DFT results

compound, symmetry, method, remark, electron effective mass [m₀]
Al₃As₃Si₃SeS₂, P31m, rev-vdW-DF2, doubtful, 0.46
Ca2Nb2O7, C2/m, r²SCAN, doubtful, 2.55
SrSn₂Te₃, P3̄m1, TM, -, 0.18
Ba2MgSeO6, Fm-3m, PBEsol, -, 0.29
Pb₃Hg₂SSe₄, R3m, HSE06, -, 0.14
Be2Sn2PAs3, C2, PBEsol, -, 0.30
Zr2Pt2GeSi, R3m, HLE17, -, 1.04
BaTa₂Se₆, P3̄1m, LDA, doubtful, 0.27
YScIn₂N₄, P2/m, r²SCAN, -, 0.28
ordered Si₂.₅Ge₀.₅C₂, I4̄, r2SCAN+rVV10, doubtful, 0.25
Al₂CO, P4̄m2, r²SCAN, -, 0.28
KScHf₂O₆, Imm2, r²SCAN, -, 1.62
SrLiBi, P6₃/mmc, SCAN, -, 0.34
Cs₃F₂Cl, P3̄m1, r2SCAN+SOC, -, 0.43
RbLiSeO₄, F4̄3m, LAK, -, 0.57
Ag₂CdHfS₂Te₂, Fmm2, vdW-DF3-opt2, doubtful, 0.67
AgBC₄P₄, P4̄3m, PBEsol+D3(BJ), -, 1.77
Co₃NiF₄Br₄, Cm, r2SCAN+rVV10, doubtful, 8.55
CdZn2HgSTe3, Amm2, HSE06, -, 0.12
Ba4Zn2AsP3, Cm, r²SCAN, -, 0.48
Mg₈Te₇O, P3m1, TASK, -, 0.32
ordered Rb₀.₅K₀.₅AuSe₀.₂₅S₀.₇₅, Imm2, LDA, -, 0.40
ordered CaZn₀.₂₅Hg₀.₇₅As, P1, LDA, doubtful: the gap is so narrow that the bands may be inverted, 0.22
MgInAlO₄, R3m, PBEsol, -, 0.30
ordered CdS₀.₄Te₀.₆, Imm2, PBEsol, doubtful: the gap is so narrow that the bands may be inverted, 0.06
ordered Hf₀.₇₅Ti₀.₂₅RhSb, P4̄3m, PBEsol, -, 0.63
MgPb₂S₂Se, I4/mmm, SCAN, -, 0.28
ScGaAu2O6, P2/m, LDA, doubtful, 3.23
Cd₂Mg₅S₇, R3m, r²SCAN, -, 0.26
AgLiZnTe₂, P3m1, MVS, -, 0.16
FrLuTe₂, P6₃/mmc, r²SCAN, -, 0.44
ordered BeHgS₀.₅Te₁.₅, Pmm2, PBEsol, doubtful: the gap is so narrow that the bands may be inverted, 0.06